Calculated properties

At the HSE06 level, Nb4Au [#87] shows a minimum optical phonon frequency ω_min at the Γ point (imaginary modes negative) of 108.5 cm-1.
According to SG4, NbIrZn [#189] has an enthalpy of formation of -0.41 eV per atom.
According to r2SCAN, strontium aluminum niobate [#87] (remark: doubtful; without LO-TO splitting) has a highest-frequency Γ mode without LO–TO splitting of 849 cm-1.
At the SCAN+rVV10 level, ScIn3N4 [#215] shows a V/N of 15.2 A^3/atom.
According to PBEsol, Si2GeSn [Fmm2] (+1% uniaxial strain along [001]) has a V/N of 25.3 A^3/atom.
According to MACE-MPA-0 (machine-learned potential), Li7O2Cl3 [#139] has an elastic stiffness constant C44 of 26.12 GPa, a Poisson's ratio (Voigt–Reuss–Hill average) of 0.252, a polycrystalline P-wave velocity of 6.717 km s⁻¹, a transverse wave speed c_T in a polycrystalline solid of 3.870 km s⁻¹ and a Debye temperature (elastic) of 542.7 K.
At the TASK level, AuNO2F6 [#10] shows a computed E_g (direct) of 2.614 eV.
According to PBEsol, LiMgRhH6 [#216] has an enthalpy of formation of -0.42 eV per atom.